DFT-HSE06 run on rutile SnO2 (P42/mnm), Ga on Sn's site next to In on Sn's site (remark: the host may rearrange around Ga_Sn–In_Sn(0); shallow levels aren't counted) finished: highest stable charge state = 0 e
DFT-HSE06 run on Sc7BCl12 (R3), (10-10) surface, Cl-terminated, with Cl, Cl (out of ScCl), Sc, Cl, Sc, Cl, ScCl and ScB beneath, from the bulk band edges finished: CBM depth below vacuum = 3.42 eV
r2SCAN with HSE06 band edges run on Sr7Zr(BO3)6 (R-3), Zr_{Sr} defect, crystallographic site 3a located at 0, 0, 0 finished: number of unpaired electrons per defect of charge +2 = 0.00, number of unpaired electrons per defect of charge +1 = 1, number of unpaired electrons per defect of charge 0 = 0.00
DFT-HSE06 run on 4H-SiC (P63mc), B on C's site next to F on C's site (remark: shallow levels aren't counted) finished: highest stable charge state = 2 e, q_min (most negative stable charge) = 0 e
r2SCAN+rVV10 with HSE06 band edges run on Ga2AlSb3 (I-4m2), v_{Ga} defect finished: (-/0) charge transition level above the VBM = 0.02 eV, (-/0) charge transition level below the CBM = 1.16 eV, (2-/-) charge transition level above the VBM = 0.39 eV, (2-/-) charge transition level below the CBM = 0.79 eV, (3-/2-) charge transition level above the VBM = 0.67 eV, (3-/2-) charge transition level below the CBM = 0.51 eV
DFT-r2SCAN run on La5Rh2 (C2/c), (0 0 1) surface, LaRh-terminated, with La beneath finished: Δz of surface La (positive away from the slab center) = -0.12 Å, Δz of surface Rh (positive away from the slab center) = -0.36 Å
DFT-r2SCAN run on Ba2Pt3O8 (C2/m), (110) surface, ending in O over O and Ba, from the bulk band edges finished: CBM depth below vacuum = 2.82 eV
DFT-r2SCAN run on Ga (Cmce), (001) surface, ending in Ga over Ga finished: Δz of surface Ga (positive away from the slab center) = -0.29 Å
DFT-r2SCAN run on Sr10Al4Si6O (Immm), (0 1 1) surface, terminated by half a layer of SrO, with Si beneath finished: mean in-plane tensile surface stress = 0.6 N/m
r2SCAN with HSE06 band edges run on NaSi (C2/c), Si vacancy, site 8f at 0.06 0.2 0.69 finished: (+/2+) charge transition level above the VBM = 0.17 eV, (+/2+) charge transition level below the CBM = 1.51 eV, (0/+) charge transition level above the VBM = 0.62 eV, (0/+) charge transition level below the CBM = 1.05 eV, (-/0) charge transition level above the VBM = 1.46 eV, (-/0) charge transition level below the CBM = 0.22 eV
DFT-r2SCAN run on MnTiVSe2S2 (Cm), (0 1 0) surface, MnTiVSe2S2-terminated, with MnTiVSe2S2 beneath, from the bulk band edges finished: VBM depth below vacuum = 5.39 eV
DFT-r2SCAN run on Ba(AsF6)F (P-1), electron self-trapping finished: E_trap = 2.05 eV, energy level below the conduction band minimum = 4.42 eV, energy cost of the lattice distortion = 2.37 eV, barrier height for site-to-site hopping = 0.99 eV
DFT-r2SCAN run on Sc2CrC3 (Pbam), (1 3 1) surface, C-terminated, with CrC2 beneath finished: on-site magnetic moment μ of the outermost Cr atoms = 2.23 μB
DFT-r2SCAN run on layered LiRhO2 (R-3m), (0001) surface, ending in half a plane of Li over O, from the bulk band edges finished: VBM depth below vacuum = 2.75 eV
r2SCAN with HSE06 band edges run on Sr2Sb2O2Se3 (C2/m), Li_{Sr} defect, growth conditions giving the lowest defect formation energy (remark: By its imaginary polar vibration the perfect crystal would distort at 0 K, and these numbers are for the undistorted form) finished: midgap formation energy = -0.17 eV
r2SCAN with HSE06 band edges run on RhSnS (P2_1/c), v_{Rh} defect, growth conditions giving the lowest defect formation energy (remark: further charges may be stable) finished: midgap formation energy = 2.46 eV
r2SCAN+rVV10 run on Cs2PdSb2 (Cmcm), (0 1 0) surface, Cs-terminated, with CsSb2 beneath, from the bulk band edges finished: CBM depth below vacuum = 1.56 eV
r2SCAN+rVV10 with HSE06 band edges run on Zr3Sn2Se8 (C2/m), Pr_{Sn} defect, growth conditions giving the lowest defect formation energy finished: formation energy (charge +1, Fermi level at VBM) = -0.46 eV, formation energy (charge 0, Fermi level at VBM) = 0.43 eV
DFT-r2SCAN run on Ca4AuSn3 (P4/mmm), (100) surface, ending in half a plane of Ca over AuSn3 finished: surface energy per unit area = 1.00 J/m2
DFT-r2SCAN run on LaMg3 (Fm-3m), (100) surface, ending in half a plane of Mg over LaMg finished: surface energy per unit area = 1.01 J/m2
DFT-HSE06 run on Ag2CdGeTe3Se (Cm), (0 1 0) surface, CdGeTeSe-terminated, with AgTe beneath, from the bulk band edges finished: VBM depth below vacuum = 5.32 eV
r2SCAN+rVV10 with HSE06 band edges run on ordered Mg0.5Zn0.5Se (R3m), Se_{Zn} defect, growth conditions giving the lowest defect formation energy finished: formation energy (charge +2, Fermi level at VBM) = 0.70 eV, formation energy (charge +1, Fermi level at VBM) = 0.98 eV, formation energy (charge 0, Fermi level at VBM) = 1.79 eV, formation energy (charge -1, Fermi level at VBM) = 3.69 eV, formation energy (charge -2, Fermi level at VBM) = 5.86 eV
DFT-r2SCAN run on C49 hafnium disilicide (Cmcm), P at infinite dilution (remark: it replaces Si) finished: enthalpy of solution at saturation = 1.18 eV, relaxation volume ΔV_rel = -1.3 Å³ per solute atom
DFT-r2SCAN run on Sr3Ge2B6O16 (P-1), (0 1 1) surface, O-terminated, with SrO beneath finished: Δz of surface O (positive away from the slab center) = -0.05 Å